Computed values

Formula & Case & Functional & Remark & Result \\
\hline
titanium impurity at the (10$\bar{1}$2)[1$\bar{2}$10] symmetric tilt boundary in hexagonal close-packed ruthenium & preferred segregation site, areal solute density 1/0.69 nm⁻² & r2SCAN meta-GGA & - & r$_{min}$(Ti–Ru) measured from the solute 2.57 angstrom; QTAIM charge of the Ti solute 1.47 e; V$_{Voronoi}$ of the Ti solute 15.1 Å³ \\
Ti at the coincidence interface of Ru(0001) with Ti-terminated TiN(111) & most stable site, one solute atom per 1.01 nm², matched at 16:13 surface cells, rotated by 13.9°, TiN strained by 0.3% and 0.3% & r2SCAN meta-GGA & an idealized interface, with no sites tried inside the TiN & r$_{min}$(Ti–Ru) measured from the solute 2.57 angstrom; QTAIM charge of the Ti solute 1.46 e; local magnetic moment of the Ti solute from Hirshfeld analysis 0.00 μB; V$_{Voronoi}$ of the Ti solute 13.8 Å³ \\
Ti substituting for Ru at the coincidence interface of RuAl(110) with Ti-terminated TiN(111) & solute at its lowest-energy site, one per 1.64 nm², with TiN strained 1.7% and -1.2% to fit a 13:21 surface-cell match at 11.3° rotation & r2SCAN meta-GGA & an idealized interface, with no sites tried inside the TiN & r$_{min}$(Ti–Ru) measured from the solute 2.56 angstrom; r$_{min}$(Ti–Al) measured from the solute 2.65 angstrom; QTAIM charge of the Ti solute 1.22 e; V$_{Voronoi}$ of the Ti solute 14.3 Å³ \\